KSeO2F [P21/m], -0.8% uniaxial strain along [100] / DFT-HSE06 / calculated smallest direct gap: 5.209 eV / energy relative to the unstrained cell: 0.133 meV/atom / uniaxial stress, positive in tension: -0.290 GPa
monoclinic CsRb2NbSe3Te [No. 8], +1% strain applied along the [010] axis / DFT-HSE06 / calculated band gap: 2.63 eV